aluminum arsenide [F$\bar{4}$3m, No. 216], recoiling As atom, 4-fold coordinated by Al, 144 atoms in the cell, 0 K, knock-on direction ≈3° from [111] and 68° from an outward bond vector, Al atom 4.2 Å ahead and 2.1 Å off that line, one run with recoil energy 17.2 eV by r²SCAN molecular dynamics -> number of vacant Al sites left 0.00, number of vacant As sites left 1, number of atoms left out of place (interstitial, shifted or on another element's site) 2, number of atoms that took a like atom's site 0.00, final distance of the struck atom from its site 6.5 Å